DFT results

Calculations on BaLa2ZnO5 [I4/mcm] with r2SCAN with HSE06 band edges (remark: only lower bounds) yield an n-type pinning energy below the conduction band minimum of 1.35 eV.